First-principles data

| crystal | system | functional | remark | Ti 2p3/2 XPS peak position on a Fermi-referenced binding-energy scale calibrated with one measured line [eV] |
|---|---|---|---|---|
| TiN(111), with a full layer of F in the places of the next N | surface Ti atom (bonded to 3 N and 3 F; 1.3 Å below the surface's top heavy atom; one of 12 alike) | r2SCAN ΔSCF on r2SCAN+rVV10 geometries | its lab check passed, but had no case like this; an idealized termination; its calibration, in a metal, may not carry over | 454.52 |